Compound; Symmetry; System; Method; Remark; Result
amorphous In-Ga-Zn-O (In:Ga:Zn = 2:1:3); -; "Zn atom (bonded to 3 O; 3.63 Å from the defect) at interstitial H (charge +1; as a hydroxyl; nearest metals Ga at 2.4 Å, In at 2.5 Å, Zn at 2.6 Å, Zn at 2.7 Å and In at 3.2 Å)"; HSE06 on r2SCAN geometries; "such values missed their lab check; a learned potential made the glass; includes a lasting rearrangement of the glass"; C_Q (e²qQ/h) of ⁶⁷Zn 52.2 MHz
TaN(001)/monoclinic HfO₂(001)/TaN(001); -; "Ta atom (bonded to 5 N at 2.08 to 2.75 Å and 1 Cl at 2.48 Å; bonded to the added Cl; in the electrode's outer plane) at Cl on O's site (2.2 Å into the monoclinic HfO2(001) from the electrode's outer plane) in a stack"; PBEsol ΔSCF on r2SCAN geometries; "atoms' shifts narrowly missed their lab check; one small model of the interface; the stack has a lower, rebuilt form"; "shift in Ta 4f core-electron binding energy (CEBE) on going from TaF₅ gas (vacuum-level zero) to the solid (Fermi-level zero) -11.28 eV; Ta 4f XPS chemical shift from the mean line of the electrode interior in the defect-free stack 0.23 eV; initial-state contribution to the Ta 4f core-level shift relative to the mean line position inside the electrode without the defect 0.19 eV; screening contribution to the Ta 4f binding-energy shift, referenced to the average inside the electrode of the defect-free stack 0.04 eV"
(0001) face of beta-Si₃N₄ carrying 6.0 NH₂ sites and 6.0 NH sites per nm²; -; gain peak (mostly the scissor of NH2 bonded to Hf and Si) in the infrared difference spectrum (after less before, reacting groups only, field normal to the surface, 20 cm-1 line width) of the step N-HfCl3* + N2H4 → N-HfCl2(NHNH2)* + HCl (earlier: HfCl4 binds at N-H and loses Cl as HCl), simulation cell of 1.5 nm²; r2SCAN+rVV10; "not checked against measurements; the product may have lower forms"; IR intensity increase ΔI per cell, as one line of the same peak height 22 km/mol
polar orthorhombic (Pca21) Hf₀.₅Zr₀.₅O₂ with Tb on 18.8% of the cation sites and compensating vacancies on 4.69% of the O sites; -; fully relaxed, single Hf₁₃Zr₁₃Tb₆O₆₁ SQS; HSE06 on r2SCAN+rVV10 geometries; "not checked against measurements; the polar phase is strongly distorted; a more distorted form of the stress-free polar phase is lower; 4f levels left out"; calculated energy gap (counting any defect levels) 5.30 eV
H(ads) on the Cu (100) facet; -; weakest-bound H at 10.2 atoms/nm² (6/cell), most stable site, others still adsorbed; rev-vdW-DF2; metastable, as a structure with another adatom moved lies lower; "h_H above the clean-surface top atomic plane 0.59 Å; d_min(H–Cu) 1.87 Å; d(H–H) to the nearest other atom of the adlayer 2.91 Å; Bader charge of the hydrogen atom -0.24 e"
Al₃Ni₂; P3̄m1, #164; Fe diffusing by the vacancy mechanism, substitutional on the Ni site, paired with V_Ni; optB86b-vdW on r2SCAN geometries; -; magnetic moment of Fe at the transition state 0 μB
P on Si's site with added H near the interface of HfO2/SiO2 on Si(001); -; top interface SiO₂/Si(001), no. 1, 3.1 Å on the Si side; HISS; "one site in one model; a metastable level in HSE06; the passivant doesn't stay bonded at the defect; the same calculation in HSE06 missed its lab check"; "+2/+1 trap level above the silicon valence band edge 0.38 eV; +1/0 trap level above the silicon valence band edge 0.22 eV"
bare (100)-oriented ZrN surface; -; ordered monolayer of the phosphonic acid C8H19O3P (R-PO(OH)2 → RPO3H* + ½ H2, R = octyl), molecular coverage 3.18 nm⁻², 1 per periodic cell; rev-vdW-DF2; "this kind of calculation missed its lab check; such tilts were far too large"; tail tilt angle θ from the surface normal 56 deg
CH2 adsorbed on Al/Rh-terminated RhAl(110) precovered with 5.9 Al(CH3) per nm²; -; 1.01 nm² cell; RPBE//rev-vdW-DF2; the same calculation in rev-vdW-DF2 missed its lab check on clean surfaces; "formation energy referenced to gas-phase CH₄ and H₂ 2.57 eV; change in adsorption energy relative to the clean surface (positive = weaker binding) 0.85 eV"
decomposition of surface-bound SiClF to surface-bound SiF and Cl on Si-terminated ZrSi₂(021) (c < a < b); -; -; r2SCAN+rVV10//rev-vdW-DF2; "the same calculation in rev-vdW-DF2 missed its lab check; the barrier may be too low, as DFT didn't follow the whole path; the saddle is mainly another motion than the bond's breaking"; intrinsic activation energy of the surface step, from the adsorbed reactant 0.37 eV
(Nb, Li)-codoped rock-salt MgO (1 Nb and 3 Li replacing Mg, 16 formula units); -; lowest arrangement found, stress-free, space group Fmm2, pseudocubic axes a ≤ b ≤ c, single domain at 0 K and fixed strain; r2SCAN+rVV10 with PBEsol's Born charges and ε∞; "this method missed its lab check; r2SCAN+rVV10 misses the rise in permittivity seen in real (Be,Mg)O films"; "directionally averaged static relative permittivity ε_r 13.0; static κ along the a axis 12.9; static permittivity ε_b 13.1; ε_c(0) 13.1"
amorphous In-Ga-Zn-O (In:Ga:Zn = 1:2:1); -; "Ga atom (bonded to 5 O; 3.73 Å from the defect) at interstitial H (charge -1; as H on metal; nearest metals In at 1.7 Å, Ga at 1.8 Å, Ga at 2.5 Å, Zn at 3.1 Å and Ga at 3.4 Å)"; r²SCAN; "not checked against measurements; a learned potential made the glass; usually not the lowest form at this charge; includes a lasting rearrangement of the glass; without the cell's charged background, about 0.2 eV higher per unit of positive charge; with the core hole its sign may differ"; "Ga 1s BE shift (initial state only) vs. mean Ga BE of the defect-free film -0.29 eV; initial-state Ga 1s core-level shift (CLS) from the same atom's binding energy in the pristine structure 0.08 eV"